Computed values

AuIn2SbTe2 (I-4m2) | rev-vdW-DF2 | mean atomic volume 35.3 Å³/atom
ZrRhNiCu intermetallic (Pmmm), +4.5% uniaxial strain along [001], other dimensions held | WC | calculated E_gap 0.00 eV
cubic RbBH4 (F-43m) | SevenNet-0+D3(BJ) (machine-learned potential) | mean atomic volume 13.6 Å³/atom
barium tantalum oxide (Ba2TaO4) (I4/mmm), at 2 GPa | TM | mean atomic volume 15.7 Å³/atom
magnesium cadmium rhodium germanide (Mg3CdRh4Ge2) (Cm) | PET-OMat-S (machine-learned potential) | isotropic shear modulus μ (Hill approximation) 39.91 GPa | VRH Young's modulus 105.3 GPa | ω_max(Γ) of the simulation cell 309.7 1/cm | νH 0.319 | polycrystalline longitudinal elastic wave velocity vl 4.628 km s⁻¹ | isotropic aggregate VS 2.384 km s⁻¹
cadmium cobalt tin selenide (CdCoSnSe4) (I-4) | MACE-MPA-0 (machine-learned potential) (remark: not the ground state; without LO-TO splitting) | top zone-centre optical mode 206 1/cm
Zn3LaAl8 intermetallic (P3m1) | PBEsol | mean atomic volume 18.5 Å³/atom
NiPt2Cu2Ga intermetallic (P2/m) | r2SCAN | unit cell dimension a 3.850 angstrom | b lattice parameter 3.534 angstrom | cell parameter along the c axis 6.032 angstrom | calculated density 13.78 g/cm3 | mean distance to the closest neighbouring atom 2.568 angstrom | mean nearest-neighbour (NN) distance of nickel for a coordination number of 12 2.621 angstrom
CsGaGeSeS3 (P1) | r2SCAN | calculated density 3.571 g/cm3 | mean distance to the closest neighbouring atom 2.432 angstrom | unit cell dimension a 6.249 angstrom | b lattice parameter 6.389 angstrom | cell parameter along the c axis 6.868 angstrom | average of the 4 shortest interatomic distances from the Cs site 3.468 angstrom
Ca2InNi2 intermetallic (Immm) | vdW-DF-cx | E_form -0.29 eV/atom
BaCa4Cd intermetallic (P4/mmm), +3% biaxial strain in the (001) plane, other dimensions held | r2SCAN | minimum optical phonon frequency ω_min at the Γ point (imaginary modes negative) 37.78 1/cm
lithium calcium magnesium chloride (Li2CaMgCl6) (R3) | optB88-vdW | E_form -2.26 eV/atom
Zr4FePd intermetallic (P4/mmm) | r2SCAN | mean atomic volume 19.3 Å³/atom
beryllium magnesium oxide (BeMg3O4) (I-42m) | LDA | mean atomic volume 10.2 Å³/atom
zinc oxide (ZnO) (R3m) | r²SCANh | calculated minimum direct band gap 2.113 eV; vs lab value: ZnO (P63mc): band gap 3.4 eV (0 K)
TaPt2Cu intermetallic (Pmmm) | EV93 | calculated E_gap 0.00 eV
YAu5 intermetallic (F-43m) | HSE06 | νH 0.436 | polycrystalline longitudinal elastic wave velocity vl 3.122 km s⁻¹ | isotropic aggregate VS 1.052 km s⁻¹ | elastic-constant Debye temperature TD 132.4 K
BiHAt2 (P63/mmc) | rVV10 | electron band mass 0.19 m0
beryllium cadmium zinc selenide (Be2CdZn2Se5) (R3m) | r²SCAN+SOC | calculated E_gap 1.83 eV
ZrAg2Au intermetallic (I4/mmm) | HSE06 | minimum optical phonon frequency ω_min at the Γ point (imaginary modes negative) 98.11 1/cm
Co2NiAl intermetallic (P4/mmm), -3% uniaxial strain along [110], other dimensions held | PET-OMat-S (machine-learned potential) | minimum optical phonon frequency ω_min at the Γ point (imaginary modes negative) 180.4 1/cm
L12 CrPd3 (Pm-3m), -1.5% uniaxial strain along [001] | PBEsol+SOC | DOS within ~0.4 eV of EF 1.191 states/eV per atom | largest atomic spin magnetic moment 3.059 μB | magnitude of the largest atomic orbital magnetic moment 0.017 μB
TaMoNiAl intermetallic (F-43m) | PET-OMat-S (machine-learned potential) | E_form -0.15 eV/atom
Al2WO6 (P-31m), -2.4% biaxial strain in the (0001) plane | AM05 | calculated minimum direct band gap 3.009 eV
Ta2Nb4Mo5W intermetallic (Cm) | PBEsol | DOS within ~0.4 eV of EF 0.714 states/eV per atom | isotropic shear modulus μ (Hill approximation) 83.05 GPa | VRH Young's modulus 223.3 GPa | ω_max(Γ) of the simulation cell 267.5 1/cm | formation energy referenced to the P2/m phases of TaNb2Mo3 and TaNb2W3 -0.337 meV atom⁻¹ | νH 0.345
In4P2AsSb (I-42m) | r2SCAN | hole effective mass (harmonic mean over directions) 0.073 m0
TlHBr (Immm) | HSE06 | calculated E_gap 3.37 eV
BaPd intermetallic (R-3m) | PET-OMat-S (machine-learned potential) | E_form -0.48 eV/atom
Hg5ZnS2Te4 (P3m1) | r²SCAN+SOC | E_form -0.28 eV/atom
Hf2IrCo3 intermetallic (R-3m) | PET-OMat-S (machine-learned potential) | minimum optical phonon frequency ω_min at the Γ point (imaginary modes negative) 74.28 1/cm
Rh2NiZn4 intermetallic (I4/mmm) | r²SCAN+rVV10 | mean atomic volume 14.0 Å³/atom
Ta4CP2N (P-3m1), on the lattice of V4CP2N | HSE12 | DOS within ~0.2 eV of EF 0.283 states/eV per atom